Simulation summary

When Pt$_{5}$AgZn$_{4}$ in #123 is calculated with r²SCAN, the reflectance at a wavelength of 450 nm is 54 %, the reflectance at a wavelength of 550 nm is 58 %, the reflectance at a wavelength of 633 nm is 60 % and the reflectance at a wavelength of 650 nm is 61 %. When trivanadium pentoxide (V$_{3}$O$_{5}$) in #2 is calculated with r2SCAN+U, the average net Bader charge per V atom is 2.04 e and the average net Bader charge per O atom is -1.22 e. We ran r2SCAN+U on Cs$_{5}$LiFe$_{2}$F$_{12}$ in #166 and found that its formation enthalpy is -2.95 eV/atom. When Ca3YAg4 in P4/mmm is calculated with r²SCAN, the reflectance at a wavelength of 450 nm is 45 %, the reflectance at a wavelength of 550 nm is 57 %, the reflectance at a wavelength of 633 nm is 59 % and the reflectance at a wavelength of 650 nm is 59 %.